{"formula": "gaseous HOCl", "case": "name: hypochlorous acid", "xc": "ωB97M-V//ωB97X-D3(BJ)", "remark": "not checked against measurements", "vertical IP [eV]": 11.18, "adiabatic ionization energy (AIE) [eV]": 10.96, "adiabatic EA with the anion optimized to a complex of weakly interacting fragments [eV]": 1.97, "VDE (fragmented anion, loosely held together) [eV]": 4.46}
{"formula": "reaction iPr-amd* → CH3CH(CH2)NC(CH3)NCH(CH3)CH3* + H* on Al/Ni-terminated NiAl(110)", "case": "iPr-amd: N,N'-diisopropylacetamidinate", "xc": "rev-vdW-DF2", "r(C···H) of the scissile bond in the transition structure [angstrom]": 1.56, "modulus of the imaginary harmonic frequency of the transition structure on a rigid slab [cm^-1]": 1021, "q_ads(TS), net Bader charge [e]": -1.18, "zero-point energy correction to the forward activation energy [eV]": -0.14}
{"formula": "adsorbate-free Si(100) with buckled Si-Si dimers in a p(2×2) arrangement", "case": "Cl atom (bonded to Si of the surface) of the adsorbed product of the step MoO2Cl2 → MoO2Cl* + Cl*, θ = 0.85 nm⁻²", "xc": "r2SCAN ΔSCF on r2SCAN+rVV10 geometries", "remark": "not checked against measurements; the product may have lower forms", "initial-state component of the Cl 2p3/2 binding energy shift with respect to Cl bound to Mo in gaseous MoO2Cl2 [eV]": -0.81}
{"formula": "amorphous Ga2O3", "case": "O atom (bonded to 3 Ga; 3.46 Å from the defect) at an O vacancy (charge 0; the missing O was bonded to 3 Ga; nearest metals Ga at 1.2 Å, Ga at 1.9 Å, Ga at 2.5 Å, Ga at 3.3 Å and Ga at 3.4 Å)", "xc": "LAK on r2SCAN geometries", "remark": "such values missed their lab check; a learned potential made the glass; includes a lasting rearrangement of the glass", "¹⁷O quadrupole coupling constant (C_Q) [MHz]": 5.87}
{"formula": "monoclinic HfO2", "sg": "P21/c", "case": "interstitial Ni, charge +3, spin 1/2, about C1 symmetry, nucleus: O with 4 Hf at 2.15 to 2.27 Å, 2.62 Å from the atom with the most spin", "xc": "HSE06", "¹⁷O isotropic hyperfine coupling constant [MHz]": -15.8, "¹⁷O anisotropic hfi parameter (A∥ − a)/2 [MHz]": -8.83, "eQV_zz/h at the ¹⁷O nucleus [MHz]": -1.88, "η_EFG": 0.85, "∫(ρ↑ − ρ↓) dV over the atom's Voronoi cell [electrons]": 0.048, "s-orbital spin population in the atom's PAW sphere [electrons]": 0.002}
{"formula": "InGaZnO4", "sg": "P2/m", "case": "Tc on Ga's site, Ga and Zn ordered in rows, charge +3, spin 1/2, about Cs symmetry, nucleus: In with 6 O at 2.11 to 2.37 Å, 3.7 Å from the atom with the most spin, mean of 2 alike", "xc": "r2SCAN on HSE06 geometries", "∫(ρ↑ − ρ↓) dV over the atom's Voronoi cell [electrons]": 0.001}
{"formula": "In-Ga-Zn oxide (amorphous, 1:3:2 metal atomic ratio)", "case": "In atom (neighbours O at 2.12, 2.12, 2.15, 2.18 and 2.20 Å; nearest metal Ga at 2.97 Å; 3.4 Å from the defect) at an O vacancy holding two H (charge +1; as two H on metals; the missing O was bonded to 1 In, 1 Ga and 2 Zn; nearest metals Ga at 1.7 Å, Zn at 1.9 Å, Zn at 2.3 Å, In at 2.8 Å and Zn at 3.5 Å)", "xc": "HSE06 on r2SCAN geometries", "remark": "a learned potential made the glass; this method's Ga and In couplings were 30 to 70% too small in two measured radicals; the isotropic part lacks core polarization; this form is never the stable one in HSE06", "isotropic hyperfine parameter a for In-115 [MHz]": -7.7, "principal ¹¹⁵In hyperfine coupling constant of least magnitude [MHz]": -3.1, "A_mid(¹¹⁵In) (hyperfine principal value of intermediate magnitude) [MHz]": -9.6, "principal hyperfine parameter A_ii of ¹¹⁵In (largest in magnitude) [MHz]": -10.5}
{"formula": "alpha-Al2O3", "case": "chlorine–hydrogen complex (Cl_O–H_i), charge +2, C1 symmetry, local vibrational mode: the 2nd highest of 3, a bend or wag of H across its bond to O", "xc": "PBEsol at r2SCAN's lattice", "mode frequency (harmonic) [cm^-1]": 1239}
{"formula": "In-Ga-Zn oxide (amorphous, 5:1:6 metal atomic ratio)", "case": "In atom (neighbours O at 2.07, 2.09, 2.11, 2.17 and 2.17 Å; nearest metal Zn at 3.08 Å; 2.55 Å from the defect) at interstitial H (charge 0; as H on metal; nearest metals Zn at 1.7 Å, Zn at 2.0 Å, Zn at 2.5 Å, In at 2.6 Å and Zn at 3.0 Å)", "xc": "LAK on r2SCAN geometries", "remark": "a learned potential made the glass; the structure isn't a minimum in HSE06; the isotropic part lacks core polarization; this form is never the stable one in HSE06", "isotropic hyperfine parameter a for In-115 [MHz]": -50.0, "principal ¹¹⁵In hyperfine coupling constant of least magnitude [MHz]": -48.7, "A_mid(¹¹⁵In) (hyperfine principal value of intermediate magnitude) [MHz]": -48.9, "principal hyperfine parameter A_ii of ¹¹⁵In (largest in magnitude) [MHz]": -52.4}
{"formula": "amorphous SiO2 film surface with an areal OH density of 4.1/nm²", "case": "bis(cyclopentadienyl)dimethylhafnium adsorbed on a full inhibitor layer of butylphosphonic acid (bound by BuPO3H2 + OH* → PC4H10O3* + H2O; 3.4 per nm²), less one molecule per cell,, 1.45 nm² supercell, gas pressure 10 Pa", "xc": "transition-state theory on r2SCAN+rVV10", "remark": "not checked against measurements; one patch of a glass that a learned potential made; the slab has a lower form; with estimated vibrations", "common logarithm of the fraction of sites occupied by the intact molecule at equilibrium at 250 °C, disregarding reactions": -7.1}
{"formula": "the gas-phase dissociation C2H6 → CH3 + CH3", "case": "parent molecule: ethane", "xc": "CCSD(T)//ωB97X-D3(BJ)", "remark": "not checked against measurements", "ΔE_diss(0 K) [eV]": 3.77}
{"formula": "gaseous MoCl2(PMe3)2", "case": "name: dichlorobis(trimethylphosphine)molybdenum", "xc": "binary-encounter-Bethe (BEB) theory on Hartree-Fock orbitals with an ωB97M-V threshold", "remark": "not checked against measurements; Hartree-Fock's electronic state may differ from DFT's; a ground state's spin is unsure", "electron-impact ionization rate constant (Maxwellian EEDF, T_e = 2 eV) [m³/s]": 1.3e-15, "electron-impact ionization rate constant (Maxwellian EEDF, T_e = 3 eV) [m³/s]": 9.1e-15, "electron-impact ionization rate constant (Maxwellian EEDF, T_e = 5 eV) [m³/s]": 5.4e-14, "electron-impact ionization rate constant (Maxwellian EEDF, T_e = 10 eV) [m³/s]": 2.7e-13}
{"formula": "breakup of the free negative ion RuCl3⁻ into RuCl2⁻ and Cl fragments", "xc": "ωB97M-V//ωB97X-D3(BJ)", "remark": "not checked against measurements", "energy change on dissociation at 0 K [eV]": 3.42}
{"formula": "4H-CSi", "case": "phosphorus on the carbon site, ground-state configuration in each charge state", "xc": "DD-r2SCAN", "remark": "not checked against measurements", "lowest eigenvalue of the elastic dipole tensor in charge state +1, with the Fermi level at the VBM (positive for lattice expansion) [eV]": 14.1, "intermediate principal value of the force dipole tensor (elastic dipole, positive for dilation of the crystal) in the +1 charge state, E_F at the valence band top [eV]": 18.4, "largest elastic dipole eigenvalue at charge +1, Fermi energy at the valence-band maximum (positive if the lattice expands) [eV]": 18.4}
{"formula": "an isolated pair of neutral Cl and Pd atoms", "case": "lowest electronic state found, relative to the separate atoms", "xc": "scalar-relativistic r2SCAN", "remark": "not checked against measurements", "interaction energy at a separation of 0.6 Å [eV]": 814.3, "interaction energy at a separation of 0.7 Å [eV]": 492.3, "interaction energy at a separation of 0.8 Å [eV]": 292.4, "interaction energy at a separation of 0.9 Å [eV]": 173.6, "interaction energy at a separation of 1 Å [eV]": 105.3, "interaction energy at a separation of 1.1 Å [eV]": 65.27}
{"formula": "*SiHOH → *SiOH + *H over Mo(321)", "xc": "harmonic transition-state theory on r2SCAN+rVV10//rev-vdW-DF2", "remark": "the same calculation in rev-vdW-DF2 missed its lab check on barriers", "log10(k_f/s⁻¹) at 200 °C": 13.0, "log10(k_f/s⁻¹) at 300 °C": 13.1, "log10(k_f/s⁻¹) at 400 °C": 13.1, "lg(k_rev/s⁻¹) at 300 °C, site-normalised, unit coverages": 8.6}
{"formula": "polar Pca2₁ phase of HfO2 with 6.25 cat.% Y and 6.25 cat.% Nb", "case": "(001) film, +2% biaxial strain, Hf28Y2Nb2O64 SQS cell, single domain, axis 1 = long axis, axis 3 ∥ P (fluorite reference)", "xc": "LDA", "remark": "not checked against measurements", "elastic stiffness constant C44 [GPa]": 89, "elastic stiffness constant C55 [GPa]": 82, "elastic stiffness constant C66 [GPa]": 117}
{"formula": "orthorhombic Ni4SiY", "sg": "Cmmm", "case": "(111) top surface, in-plane current perpendicular to [1-10], single crystal, fully diffuse surfaces, setting with a < b", "xc": "r2SCAN + a Boltzmann size-effect model", "remark": "not checked against measurements; its bulk resistivity comes from a calculation that missed its lab check", "resistivity at 295 K for a film thickness of 5 nm [μΩ cm]": 29.3, "resistivity at 295 K for a film thickness of 10 nm [μΩ cm]": 22.6, "resistivity at 295 K for a film thickness of 20 nm [μΩ cm]": 19.2}
{"formula": "atomic O adsorbed on H-covered Ru(0001) (1 ML H in fcc sites)", "case": "θ = 0.99 nm⁻²", "xc": "vdW-DF2", "remark": "not checked against measurements; at best metastable, as a reacted form is lower in r2SCAN+rVV10; a bond of the surface opens", "E_ad (negative values indicate attraction to the surface) [eV]": -3.77, "binding energy relative to ½ O2 (negative = more stable than ½ O2) [eV]": -1.07}
{"formula": "an O vacancy near the interface of Al2O3 on GaN(0001)", "case": "1.1 Å into the amorphous Al2O3 from interface 1, the Ga face, (0001), of GaN against Al2O3, at a site bonded to 2 Al + 1 Ga", "xc": "TASK", "remark": "one site in one model; a metastable level in HSE06; includes a wider rearrangement of the stack; not converged with the cell's size; the same calculation in HSE06 missed its lab check", "Fermi level position above the GaN VBM where the stable charge state changes between +1 and 0 [eV]": 1.58}
{"formula": "O at the Ru(0001)/Ti(0001) coincidence interface", "case": "1.01 nm² of interface per solute atom, supercell with 16:13 surface cells, rotation angle 13.9°, in-plane strains in Ti of 2.2% and 2.2%", "xc": "r²SCAN", "remark": "not checked against measurements; an idealized interface, with no sites tried inside the Ti; a lower structure may exist; the conductor would break within itself first", "free-surface segregation energy from an interstitial site in bulk Ru (negative if bound) (solute on the Ti fracture surface) [eV]": -7.33}
{"formula": "N on O's site in a stack of amorphous HfO2 between Ti3AlC(001) electrodes", "case": "8.8 Å from the electrode's outer plane at interface 1, in the amorphous HfO2, at a site bonded to 3 Hf, 7.2×10¹³ per cm²", "xc": "r²SCAN", "remark": "one site in one model; includes a wider rearrangement of the stack; not checked against measurements", "E_f at the electrode's E_F (N2 and O2 molecule references) [eV]": 3.05}
{"formula": "[SbF(OH)3]− in water", "case": "singlet, see-saw structure", "xc": "ωB97M-V/SMD//B3LYP-D4 with no outer waters", "q_IAO(Sb) [e]": 1.58, "IAO charge q(F) of the ligand atom [e]": -0.77, "average OH ligand charge (IAO) [e]": -0.60, "intrinsic atomic orbital (IAO) charge of the most positive hydrogen [e]": 0.383}
{"formula": "the gas-phase dissociative electron attachment e⁻ + HfMeCl2 → HfMeCl⁻ + Cl", "xc": "CCSD(T)//ωB97X-D3(BJ)", "remark": "not checked against measurements", "thermodynamic energy threshold E_thr at 0 K [eV]": 4.31}
{"formula": "Bi2Ir2O7", "sg": "Fd-3m", "case": "r2SCAN structure", "xc": "PBEsol + Boltzmann transport with a constant mean free path", "remark": "not checked against measurements", "transverse ordinary magnetoresistance Δρ/ρ_0 (three-axis mean, B × mean free path = 100 T·nm) [%]": 1.5, "transverse ordinary magnetoresistance Δρ/ρ_0 (three-axis mean, B × mean free path = 1000 T·nm) [%]": 20, "longitudinal orbital MR ratio [ρ(B) − ρ(0)]/ρ(0) at Bℓ = 100 T nm, three-axis mean [%]": 0.42, "longitudinal orbital MR ratio [ρ(B) − ρ(0)]/ρ(0) at Bℓ = 1000 T nm, three-axis mean [%]": 9.3}
{"formula": "(0001) surface of β-Si3N4 with 6.0 OH and 6.0 NH groups per square nanometre", "case": "reaction O-H* + MoO2Br2 → O-MoO2Br* + HBr, 1.50 nm² supercell, gas pressure 10 Pa", "xc": "transition-state theory on r2SCAN+rVV10", "remark": "this method missed its lab check on sticking probabilities; the slab has a lower form", "log10 of the net rate per site in s⁻¹ at 150 °C, ignoring competing reactions": -2.0, "log10 of the net rate per site in s⁻¹ at 250 °C, ignoring competing reactions": -1.7, "log10 of the net rate per site in s⁻¹ at 350 °C, ignoring competing reactions": -1.5, "log10 of the net rate per site in s⁻¹ at 450 °C, ignoring competing reactions": -1.3}
{"formula": "GeH(GeH3)2–SiH3 + H2O (aqueous Ge–Si cleavage, SiGe cluster model)", "case": "+3 explicit H2O, pure H2O, direct, no adduct", "xc": "B3LYP-D4/C-PCM", "remark": "this method missed its lab check; ωB97M-V's barriers for Ge and SiGe are far above those from measured etch rates", "free energy difference at 25 °C between the two points that fix the ωB97M-V barrier (upper minus lower) [kJ mol⁻¹]": 210.9}
{"formula": "pair of neutral H and Kr atoms in vacuum", "case": "most stable electronic state found, E = 0 for the dissociated atoms", "xc": "scalar-relativistic PBE0", "remark": "not checked against measurements", "interaction energy at a separation of 0.05 Å [eV]": 6967.3, "interaction energy at a separation of 0.07 Å [eV]": 4367.1, "interaction energy at a separation of 0.1 Å [eV]": 2565.2, "interaction energy at a separation of 0.125 Å [eV]": 1790.4, "interaction energy at a separation of 0.15 Å [eV]": 1304.0, "interaction energy at a separation of 0.2 Å [eV]": 749.7}
{"formula": "Cl⁻ production by DEA to gas-phase TaFCl4 with TaFCl3 as the neutral fragment", "xc": "r2SCAN-D4//ωB97X-D3(BJ)", "remark": "not checked against measurements", "thermodynamic energy threshold E_thr at 0 K [eV]": 0.41}
{"formula": "the gas-phase dissociation HfCl(OEt) → HfCl + OEt", "xc": "CCSD(T)//ωB97X-D3(BJ)", "remark": "not checked against measurements; the spin-orbit correction may lower a closed shell slightly too much; a structure keeps a stray imaginary mode", "ΔE_diss(0 K) [eV]": 5.47}
{"formula": "model ruthenium native oxide, disordered RuO2 on Ru(0001), OH density 3.8 per nm²", "case": "WF6 adsorbed, 1.57 nm² supercell", "xc": "r2SCAN+rVV10", "remark": "includes a rearrangement of the surface; one patch of a glass that a learned potential made", "closest approach of the molecule's W to any surface O atom [angstrom]": 2.01, "closest approach of the molecule's F to any surface Ru atom [angstrom]": 2.16, "largest relative W–F bond length change (elongation) in the adsorbed molecule [%]": 11, "net QTAIM (Bader) charge of the adsorbed species [e]": -0.23}
{"formula": "clean Cu(111) surface", "case": "reaction PhSH → SH* + C6H5* (PhSH = benzenethiol), 0.88 nm² supercell, gas pressure 10 Pa", "xc": "transition-state theory on r2SCAN+rVV10", "remark": "this method missed its lab check on sticking probabilities; with estimated vibrations", "log10 of the frequency factor for reaction of the adsorbed molecule in s⁻¹ at 250 °C": 12.9, "log10 of the rate constant from the adsorbed state in s⁻¹ at 250 °C": 4.2}